PBE0-D3(BJ)/SMD//B3LYP-D4 with no outer waters run on aqueous conversion of [Sn(HPO4)(OH)(H2O)]⁻ (distorted trigonal pyramidal, singlet, ligand bound by 1 phosphoryl O, protonated at phosphoryl O) to [Sn(H2PO4)(OH)2]⁻ (trigonal pyramidal, singlet, ligand bound by 1 phosphoryl O, protonated at phosphoryl O ×2), balanced by liquid water; ligand, in any protonation state: phosphate (remark: not checked against measurements) finished: standard Gibbs energy difference (products − reactants) at 25 °C = -5.5 kJ mol⁻¹
LC-ωPBE-D3(BJ)/SMD//B3LYP-D4 with no outer waters run on aqueous conversion of [Ce(C2H3O2)2(H2O)6]²⁺ (bicapped square antiprismatic, singlet, ligand bound by 4 carboxyl O) to [Ce(C2H3O2)2(H2O)6]²⁺ (dodecahedral, singlet, ligand bound by 2 carboxyl O), ligand, in any protonation state: acetate (remark: not checked against measurements) finished: standard Gibbs energy difference (products − reactants) at 25 °C = -2.5 kJ mol⁻¹
LC-ωPBE-D3(BJ)/SMD//B3LYP-D4 with no outer waters run on aqueous conversion of [Hf(C5H9NO2)(OH)4(H2O)] (octahedral, singlet, ligand bound by 1 carboxyl O, protonated at amine N) to [Hf(C5H8NO2)(OH)3(H2O)2] (pentagonal bipyramidal, singlet, ligand bound by 1 amine N and 1 carboxyl O), balanced by liquid water; ligand, in any protonation state: L-prolinate (remark: not checked against measurements) finished: standard Gibbs energy difference (products − reactants) at 25 °C = 15.5 kJ mol⁻¹
ωB97M-V/SMD//B3LYP-D4 with no outer waters run on aqueous conversion of [Hf(C6H10NO4)(OH)(H2O)2] (distorted capped trigonal prismatic, singlet, ligand bound by 2 alcohol O, 1 amine N and 1 carboxyl O) to [Hf(C6H11NO4)(OH)2] (octahedral, singlet, ligand bound by 1 alcohol O, 1 alcohol OH, 1 amine N and 1 carboxyl O, protonated at coordinated alcohol O), balanced by liquid water; ligand, in any protonation state: bicinate (remark: not checked against measurements) finished: standard Gibbs energy difference (products − reactants) at 25 °C = -3.3 kJ mol⁻¹
PBE0-D3(BJ)/SMD//B3LYP-D4 with no outer waters run on aqueous conversion of [Hf(C6H5O)(OH)3(H2O)2] (distorted octahedral, singlet, ligand bound by 1 phenolic O) to [Hf(C6H5O)(OH)3(H2O)] (trigonal bipyramidal, singlet, ligand bound by 1 phenolic O), balanced by liquid water; ligand, in any protonation state: phenolate (remark: not checked against measurements) finished: standard Gibbs energy difference (products − reactants) at 25 °C = 15.3 kJ mol⁻¹
ωB97M-V/SMD//B3LYP-D4 with no outer waters run on aqueous conversion of [Ru(NH3)2(H2O)4]⁴⁺ (octahedral, triplet) to [Ru(NH3)2(H2O)5]⁴⁺ (capped trigonal prismatic, singlet), reaction balanced with liquid water (remark: not checked against measurements) finished: standard Gibbs energy difference (products − reactants) at 25 °C = 32.2 kJ mol⁻¹
ωB97M-V/SMD//B3LYP-D4 with no outer waters run on aqueous conversion of [Ru(NO3)2(H2O)4] (octahedral, singlet, ligand bound by 2 O) to [Ru(NO3)2(H2O)3] (octahedral, singlet, ligand bound by 3 O), balanced by liquid water; ligand, in any protonation state: nitrate (remark: not checked against measurements) finished: standard Gibbs energy difference (products − reactants) at 25 °C = 16.0 kJ mol⁻¹
ωB97M-V/SMD//B3LYP-D4 with no outer waters run on aqueous conversion of [Ba(C2H3O2)(H2O)8]⁺ (tricapped trigonal prismatic, singlet, ligand bound by 1 carboxyl O) to [Ba(C2H3O2)(H2O)6]⁺ (dodecahedral, singlet, ligand bound by 2 carboxyl O), balanced by liquid water; ligand, in any protonation state: acetate (remark: not checked against measurements) finished: standard Gibbs energy difference (products − reactants) at 25 °C = -14.3 kJ mol⁻¹
ωB97M-V/SMD//B3LYP-D4 with no outer waters run on aqueous conversion of [Sr(C2HO4)(H2O)6]⁺ (dodecahedral, singlet, ligand bound by 2 carboxyl O, protonated at carboxyl O) to [Sr(C2HO4)(H2O)7]⁺ (dodecahedral, singlet, ligand bound by 1 carboxyl O, protonated at carboxyl O), balanced by liquid water; ligand, in any protonation state: oxalate (remark: not checked against measurements) finished: standard Gibbs energy difference (products − reactants) at 25 °C = 18.4 kJ mol⁻¹
PBE0-D3(BJ)/SMD//B3LYP-D4 with no outer waters run on aqueous conversion of [ReO3(C2H4O2)(OH)] (distorted trigonal bipyramidal, singlet, ligand bound by 1 carboxyl O, protonated at carboxyl O) to [ReO3(C2H3O2)] (trigonal bipyramidal, singlet, ligand bound by 2 carboxyl O), balanced by liquid water; ligand, in any protonation state: acetate (remark: not checked against measurements) finished: standard Gibbs energy difference (products − reactants) at 25 °C = 10.1 kJ mol⁻¹
r2SCAN-D4/SMD//B3LYP-D4 with no outer waters run on aqueous conversion of [Ce(C7H5O2)(H2O)7]²⁺ (capped square antiprismatic, doublet, ligand bound by 2 carboxyl O) to [Ce(C7H5O2)(H2O)8]²⁺ (tricapped trigonal prismatic, doublet, ligand bound by 1 carboxyl O), balanced by liquid water; ligand, in any protonation state: benzoate (remark: not checked against measurements; Ce's f orbital was held fixed, which can move it by several kJ/mol) finished: standard Gibbs energy difference (products − reactants) at 25 °C = 5.1 kJ mol⁻¹
ωB97M-V/SMD//B3LYP-D4 with 12 explicit outer waters and a learned potential's vibrations run on aqueous conversion of [Ga(C5H8NO2)(H2O)4]²⁺ (octahedral, singlet, ligand bound by 1 amine N and 1 carboxyl O) to [Ga(C5H9NO2)(OH)(H2O)4]²⁺ (octahedral, singlet, ligand bound by 1 carboxyl O, protonated at amine N), balanced by liquid water; ligand, in any protonation state: L-prolinate (remark: not checked against measurements; unsure by about 10 kJ/mol) finished: standard Gibbs energy difference (products − reactants) at 25 °C = 26.0 kJ mol⁻¹
PBE0-D3(BJ)/SMD//B3LYP-D4 with no outer waters run on aqueous conversion of [Ce(C4H4O5)(H2O)6]⁺ (tricapped trigonal prismatic, doublet, ligand bound by 1 alcohol OH and 2 carboxyl O, protonated at coordinated alcohol O) to [Ce(C4H4O5)(H2O)7]⁺ (dodecahedral, doublet, ligand bound by 1 carboxyl O, protonated at alcohol O), balanced by liquid water; ligand, in any protonation state: L-malate (remark: not checked against measurements) finished: standard Gibbs energy difference (products − reactants) at 25 °C = 4.3 kJ mol⁻¹
r2SCAN-D4/SMD//B3LYP-D4 with no outer waters run on the aqueous conversion of [Y(NH2O)(H2O)6]²⁺ (distorted dodecahedral, singlet, ligand bound by 1 O on N and 1 amine N) to [Y(NH2OH)(OH)(H2O)6]²⁺ (dodecahedral, singlet, ligand bound by 1 O on N, protonated at amine N), balanced by liquid water; ligand, in any protonation state: hydroxylamine (remark: not checked against measurements) finished: standard Gibbs energy difference (products − reactants) at 25 °C = 2.7 kJ mol⁻¹
ωB97M-V/SMD//B3LYP-D4 with no outer waters run on aqueous conversion of [In(C3H2O4)3]³⁻ (octahedral, singlet, ligand bound by 6 carboxyl O) to [In(C3H2O4)3(H2O)]³⁻ (octahedral, singlet, ligand bound by 5 carboxyl O), balanced by liquid water; ligand, in any protonation state: malonate (remark: not checked against measurements) finished: standard Gibbs energy difference (products − reactants) at 25 °C = 30.9 kJ mol⁻¹
PBE0-D3(BJ)/SMD//B3LYP-D4 with no outer waters run on aqueous conversion of [ReO3(H2PO4)(H2O)2] (distorted octahedral, singlet, ligand bound by 1 phosphoryl O, protonated at phosphoryl O ×2) to [ReO3(H3PO4)(OH)] (trigonal bipyramidal, singlet, ligand bound by 1 phosphoryl O, protonated at phosphoryl O ×3), balanced by liquid water; ligand, in any protonation state: phosphate (remark: not checked against measurements) finished: standard Gibbs energy difference (products − reactants) at 25 °C = -7.2 kJ mol⁻¹
ωB97M-V/SMD//B3LYP-D4 with 12 explicit outer waters and a learned potential's vibrations run on aqueous conversion of [HfCl3(H2O)4]⁺ (pentagonal bipyramidal, singlet) to [HfCl3(H2O)5]⁺ (dodecahedral, singlet), reaction balanced with liquid water (remark: not checked against measurements; unsure by about 10 kJ/mol) finished: standard Gibbs energy difference (products − reactants) at 25 °C = 15.0 kJ mol⁻¹
PBE0-D3(BJ)/SMD//B3LYP-D4 with no outer waters run on aqueous conversion of [Ge(C4H4O6)(H2O)] (distorted trigonal pyramidal, singlet, ligand bound by 1 alcohol O and 1 carboxyl O, protonated at alcohol O and carboxyl O) to [Ge(C4H5O6)(OH)(H2O)] (seesaw, singlet, ligand bound by 1 alcohol OH and 1 carboxyl O, protonated at alcohol O, carboxyl O and coordinated alcohol O), balanced by liquid water; ligand, in any protonation state: L-tartrate (remark: not checked against measurements) finished: standard Gibbs energy difference (products − reactants) at 25 °C = 27.0 kJ mol⁻¹
r2SCAN-D4/SMD//B3LYP-D4 with no outer waters run on the aqueous conversion of [Ge(H3SiO4)(H2O)3]⁺ (seesaw, singlet, ligand bound by 1 O, protonated at O ×3) to [Ge(H3SiO4)(H2O)2]⁺ (trigonal pyramidal, singlet, ligand bound by 1 O, protonated at O ×3), balanced by liquid water; ligand, in any protonation state: silicate (remark: not checked against measurements) finished: standard Gibbs energy difference (products − reactants) at 25 °C = -3.2 kJ mol⁻¹
LC-ωPBE-D3(BJ)/SMD//B3LYP-D4 with no outer waters run on aqueous conversion of [WF(OH)3(H2O)2] (distorted octahedral, triplet) to [WOF(OH)(H2O)3] (octahedral, singlet), reaction balanced with liquid water (remark: not checked against measurements) finished: standard Gibbs energy difference (products − reactants) at 25 °C = 61.7 kJ mol⁻¹
LC-ωPBE-D3(BJ)/SMD//B3LYP-D4 with no outer waters run on the aqueous conversion of [Bi(NH3)3(H2O)5]³⁺ (distorted dodecahedral, singlet) to [Bi(NH3)3(H2O)3]³⁺ (octahedral, singlet), balanced by liquid water (remark: not checked against measurements) finished: standard Gibbs energy difference (products − reactants) at 25 °C = -14.2 kJ mol⁻¹
r2SCAN-D4/SMD//B3LYP-D4 with no outer waters run on aqueous conversion of [Al(C6H15NO3)(H2O)5]³⁺ (octahedral, singlet, ligand bound by 1 alcohol O, protonated at alcohol O ×2 and amine N) to [Al(C6H16NO3)(OH)(H2O)4]³⁺ (octahedral, singlet, ligand bound by 1 alcohol OH, protonated at alcohol O ×2, amine N and coordinated alcohol O), balanced by liquid water; ligand, in any protonation state: triethanolamine (remark: not checked against measurements) finished: standard Gibbs energy difference (products − reactants) at 25 °C = 7.1 kJ mol⁻¹
LC-ωPBE-D3(BJ)/SMD//B3LYP-D4 with no outer waters run on aqueous conversion of [AsO(C6H4O2)]⁻ (trigonal pyramidal, singlet, ligand bound by 2 phenolic O) to [As(C6H4O2)(OH)2]⁻ (seesaw, singlet, ligand bound by 2 phenolic O), balanced by liquid water; ligand, in any protonation state: catecholate (remark: not checked against measurements) finished: standard Gibbs energy difference (products − reactants) at 25 °C = 20.3 kJ mol⁻¹
ωB97M-V/SMD//B3LYP-D4 with 12 explicit outer waters and a learned potential's vibrations run on the aqueous conversion of [Ge(C4H3O5)(OH)3]²⁻ (trigonal bipyramidal, singlet, ligand bound by 1 alcohol O and 1 carboxyl O) to [Ge(C4H3O5)(OH)3(H2O)]²⁻ (octahedral, singlet, ligand bound by 1 alcohol O and 1 carboxyl O), balanced by liquid water; ligand, in any protonation state: L-malate (remark: not checked against measurements; unsure by about 10 kJ/mol) finished: standard Gibbs energy difference (products − reactants) at 25 °C = 15.0 kJ mol⁻¹